Calculations on GeBiSbS4 in I-4m2 with PET-OMAD-S (machine-learned potential) yield a formation energy of -0.23 eV per atom.